Simulation summary

We ran GAM on the (11$\bar{2}$0) face of ZnLaAsN (space group P6$_{3}$mc) (film thickness 10.0 Å) (remark: doubtful: it includes the strain energy of another functional's geometry) and found that its surface energy is 0.52 J/m^2.
When CaMgPd (space group Pnma) is calculated with HSE06 hybrid DFT (remark: doubtful: it includes the strain energy of another functional's geometry), the ΔH$_{f}$ is -0.68 eV/atom.
We ran HSE06 hybrid DFT on In substituting for Pt (site 3 of 4) in a sheet of Pt4S3Se5 (1 in 12) (remark: doubtful) and found that its E$_{vac}$ − E$_{F}$ is 6.02 eV.
When ordered Ge$_{0.125}$Si$_{0.875}$ (space group I$\bar{4}$2m) is calculated with DFT-LDA, the calculated max. energy gap near E$_{F}$ is 0.390 eV and the calculated gap between the highest occupied and lowest unoccupied levels is 0.390 eV.
When the (010) face of KGeF$_{3}$ (space group P2$_{1}$/m) (film thickness 11.2 Å) is calculated with SOGGA, the ionization potential (IP) is 5.99 eV.
When a neutral P-on-S antisite defect (P$_\text{S}$) in La$_{3}$P$_{2}$S (space group P$\bar{3}$m1) (supercell size: 54 atoms, reference: pure elements) is calculated with r²SCAN+D4+SOC (remark: doubtful: it includes the strain energy of another functional's geometry), the E$_{form}$ is 1.45 eV.
We ran mBEEF on the (311) face of CrMo (space group Fd$\bar{3}$m) (film thickness 7.2 Å) and found that its E$_{vac}$ − E$_{F}$ is 3.93 eV.
We ran PET-OMat-S (machine-learned potential) on Be substituting for Sn in alpha-SnS (space group Pnma) (1 in 16) and found that its substitution energy is -0.38 eV.
We ran HSE06 hybrid DFT on the (11$\bar{2}$0) face of ordered In$_{0.2}$Ga$_{0.8}$As$_{0.2}$Sb$_{0.8}$ (space group R3m) (film thickness 8.6 Å) and found that its CBM depth below vacuum is 3.77 eV.
When a Hf-for-Ti substitution (Hf$_\text{Ti}$) in Al$_{8}$PdTi$_{2}$ (space group P4/mmm) (1 out of 8) is calculated with optB88-vdW (remark: doubtful: it includes the strain energy of another functional's geometry), the substitution energy is -0.08 eV.
We ran HSE06+D3(BJ) on a neutral S self-interstitial (S$_\text{i}$) in Pt$_{3}$S$_{2}$Se$_{2}$Te$_{2}$ (space group Cm) (36-atom supercell) and found that its density of states within about 0.4 eV of the Fermi energy is 0.148 states/eV per atom.
When a neutral Sc-on-Ni antisite defect (Sc$_\text{Ni}$) in AlNiScO$_{4}$ (space group Imma) (supercell size: 28 atoms, reference: pure elements) is calculated with r2SCAN meta-GGA (remark: not the ground state), the E$_{form}$ is -4.16 eV.
We ran HSE06 hybrid DFT on MnCaAsH (space group P4/nmm) (remark: doubtful: it includes the strain energy of another functional's geometry) and found that its ΔH$_{f}$ is -0.51 eV/atom.
When a neutral B vacancy in TlCoB2O6 (space group R-3) (30-atom cell) is calculated with r²SCAN+rVV10, the net μ$_{spin}$ per cell is 3 μB and the maximum local spin moment is 0.508 μB.
When a Ba-for-K substitution (Ba$_\text{K}$) in RhKSe$_{2}$ (space group R$\bar{3}$m) (Ba doping level: 25%) is calculated with MGGAC, the calculated max. energy gap near E$_{F}$ is 1.397 eV and the calculated gap between the highest occupied and lowest unoccupied levels is 0.000 eV.
When a two-dimensional structure of ordered In$_{0.5}$Ga$_{0.5}$S$_{0.75}$Se$_{0.25}$ (space group Cm) (1 monolayer) is calculated with HSE06@PBE (remark: doubtful), the CBM depth below vacuum is 3.97 eV.
We ran r2SCAN meta-GGA on a Pt-for-Zn substitution (Pt$_\text{Zn}$) in stannite CZTS (1 out of 4) (remark: doubtful: the moment doesn't fit the electron count, so bands are partly filled on this k-mesh) and found that its net μ$_{spin}$ per cell is 0.665 μB and its maximum local spin moment is 0.200 μB.
We ran WC on Co$_{2}$BaN$_{2}$ (space group I4/mcm) and found that its calculated E$_{gap}$ is 0.00 eV.
We ran vdW-DF3-opt1 on the (101) face of SnNa$_{4}$Se$_{4}$ (space group P$\bar{4}$2$_{1}$c) (film thickness 10.8 Å) (remark: doubtful: it includes the strain energy of another functional's geometry) and found that its surface energy is 0.35 J/m^2.
We ran GGA-PBEsol on TiTa2NiAl8 (space group Fmmm) and found that its atomic volume is 15.2 Å³/atom.
Measurements on undoped MgO (NaCl type, Fm-3m) find a band gap of 8.0 eV. When an As-for-O substitution (As$_\text{O}$) (site 2 of 3) in magnesium oxide (space group Ibam) (1 out of 24) is calculated with CAM-B3LYP (remark: doubtful), the calculated max. energy gap near E$_{F}$ is 4.577 eV.
We ran HISS on the (101) face of Ru$_{5}$Nb$_{2}$Ti$_{3}$ (space group P4/mmm) (film thickness 6.0 Å) and found that its calculated E$_{gap}$ is 0.00 eV.
We ran r2SCAN meta-GGA on a Zn-for-Cu substitution (Zn$_\text{Cu}$) in Cu$_{2}$Sr$_{2}$SSeF$_{2}$ (space group P4mm) (1 out of 8) and found that its lattice parameter a is 4.018 Å, its c lattice constant is 8.827 Å, its mean dopant-site bond length (CN = 8) is 2.718 Å and its ΔV/V (per-atom volumes) is 2.013 %.
We ran HSE06 hybrid DFT on 1T-niobium disulfide and found that its density of states within about 0.4 eV of the Fermi energy is 0.454 states/eV per atom.